Q: What does r2SCAN+rVV10 give for EtI adsorbed on Co(0001), with a full layer of H in fcc hollows (molecular adsorbate, areal density 1.19 nm⁻²)?
A: The shortest nonbonded distance from adsorbate I to surface Co is 3.99 Å, the largest change in I-C bond length on adsorption is 0.003 Å, the largest change in C-H bond length on adsorption is 0.003 Å and the largest change in C-C bond length on adsorption is -0.001 Å.